Simulation summary

W2MoCo3 [Pmm2, No. 25], neutral point defect Mo_W (next to 9 Co, 1 Mo and 2 W), 36-atom cell by optB88-vdW => density of electronic states g(E) within roughly 0.4 eV on either side of the Fermi level 1.202 states/eV per atom
Cd8Zn2SeS7Te2 [C2] by Stillinger-Weber (force field) => transverse elastic wave velocity in the polycrystal 2.494 km s⁻¹, Debye temperature Θ_D from the average sound velocity 280.3 K
Cs2GeF2Cl4 [I4/mmm, No. 139], point defect Ga_Ge, 1 in 4 by r²SCAN => a-axis length 6.908 Å, lattice constant c 10.54 Å, doped-site bond distance d_avg, averaged over the 2 nearest neighbours 1.854 Å, volume change per atom -1.767 %
Ta3V2S8 [C2/m, No. 12] by AM05 (remark: doubtful: it includes the strain energy of another functional's geometry) => mixing energy relative to V5S8 and Ta5S8 in the C2/m structure 11.72 meV atom⁻¹